Calculated properties

Formula	Space group	Case	Method	Remark	Initial-state Al 2p binding-energy shift from the perfect crystal (mean over 2 atoms 2.3 Å from the defect's centre) [eV]	Initial-state Al 2p binding-energy shift from the perfect crystal (one atom 2.4 Å from the defect's centre) [eV]	Initial-state Al 2p binding-energy shift from the perfect crystal (one atom 3.3 Å from the defect's centre) [eV]	Initial-state Al 2p binding-energy shift from the perfect crystal (one atom 4.2 Å from the defect's centre) [eV]
wurtzite AlN	P63mc	Ca on Al's site next to O on N's site, charge 0	r2SCAN	such values missed their lab check, which had only other elements	0.57	0.58	-0.18	-0.32